formula	space group	theory	bulk modulus B$_0$ [GPa]	lab value
InGaSb	P6$_3$/mmc, no. 194	rev-vdW-DF2	42	-
A15 Nb$_3$Rh	-	r2SCAN	215	-
RbKLiBi	P2$_1$/m, no. 11	HISS	13	-
MgYScIn	F$\bar{4}$3m, no. 216	SG4	60	-
In$_2$B$_2$P$_3$As	P$\bar{4}$m2, no. 115	HSE06	100	-
rock-salt cadmium selenide	-	PBEsol	72	bulk modulus = 74 GPa (6-coordinate, high-pressure phase)
C$_2$GeSi$_9$	P3m1, no. 156	HSE06	111	-
Ca$_2$MgBiAs	Cmc2$_1$, no. 36	PET-OMAD-S (machine-learned potential)	39	-
MnCo$_5$Ni$_2$	I4/mmm, no. 139	PBEsol	213	-
TaRu3AlZn	I4/mmm	PBEsol	233	-
Sn$_2$GeSi$_7$	R3m, no. 160	PBEsol	74	-
V$_4$CuGa	Cmmm, no. 65	MACE-MPA-0 (machine-learned potential)	134	-